* free-standing (001) slab of monoclinic (P21/c) HfO2 with 6 cation layers, H2O uptake: 3 per 26 Å² per face: r²SCAN+rVV10 (remark: the same calculation in HSE06 missed its lab check; some molecules are loosely bound and turn easily; sensitive to the arrangement of H; the k-mesh can miss a band edge) ionisation potential from the bulk valence band maximum averaged over the two faces 7.01 eV
* polar o-phase (Pca21) Hf0.5Zr0.5O2 (111) film with 5 layers of metal ions and vacuum on both sides, P ∥ c, alternating Hf/Zr planes, 1×2 cell, 1 adsorbed F⁻ (+ face) and 1 O → F (− face) per 91 Å²: one-shot HSE06 on r²SCAN+rVV10 orbitals and geometries (remark: not checked against measurements; the k-mesh can miss a band edge) ionisation energy EI on the P+ side 7.28 eV, ionisation energy at the polarisation's negative face 7.86 eV, depth of the conduction band minimum below the vacuum level of the positive polar face 2.47 eV, χ (P⁻ surface) 3.04 eV, computed E_gap (counting any surface states) 4.81 eV
* free-standing (-101) slab of monoclinic (P21/c) ZrO2 with 5 cation layers, no adsorbates: one-shot HSE06 on r²SCAN+rVV10 orbitals and geometries (remark: not checked against measurements; the k-mesh can miss a band edge) mean ionization potential (IP) of the top and bottom surfaces 7.42 eV, average electron affinity (EA) of the top and bottom surfaces 2.00 eV, computed E_gap (counting any surface states) 5.43 eV